Computed values

Si (silicon), arsenic on a lattice site paired with a nitrogen interstitial defect, charge +1, spin 1/2, about C1 symmetry, nucleus: Si with 1 N at 1.74 Å, 2 Si at 2.33 to 2.46 Å and 1 As at 2.40 Å, 2.98 Å from the atom with the most spin
functional: HSE06
remark: this charge is never the stable one; the isotropic part lacks core polarization
isotropic ²⁹Si hyperfine coupling a: -78.1 MHz
axial ²⁹Si hyperfine coupling b (A∥ = a + 2b): -1.18 MHz

β-silicon nitride (P6₃/m, no. 176), substitutional carbon impurity at the nitrogen site paired with a nitrogen-site vacancy, charge -1, spin 1/2, on the N site with 3 Si at a mean 1.73 Å and the N site with 3 Si at a mean 1.74 Å, about Cs symmetry, nucleus: Si with 3 N at 1.75 to 1.77 Å, with the most spin
functional: r2SCAN on HSE06 geometries
remark: the isotropic part lacks core polarization
isotropic ²⁹Si hyperfine coupling a: -887 MHz
axial ²⁹Si hyperfine coupling b (A∥ = a + 2b): -46.7 MHz

4H-silicon carbide, substitutional magnesium impurity at the silicon site paired with a hydrogen interstitial defect, 4H polytype, charge +1, spin 1, on the quasi-cubic site of Si, about Cs symmetry, nucleus: Si with 4 C at 1.86 to 1.88 Å, 1.86 Å from the atom with the most spin, mean of 2 alike
functional: r2SCAN on HSE06 geometries
remark: the isotropic part lacks core polarization
isotropic ²⁹Si hyperfine coupling a: 11.2 MHz
axial ²⁹Si hyperfine coupling b (A∥ = a + 2b): -0.54 MHz

low quartz (silica), substitutional tin impurity at the silicon site paired with the oxygen self-interstitial, charge +1, spin 1/2, about C1 symmetry, nucleus: Si with 4 O at 1.58 to 1.74 Å, 2.32 Å from the atom with the most spin
functional: PBEsol on HSE06 geometries
remark: the isotropic part lacks core polarization
isotropic ²⁹Si hyperfine coupling a: 11.5 MHz
axial ²⁹Si hyperfine coupling b (A∥ = a + 2b): -0.73 MHz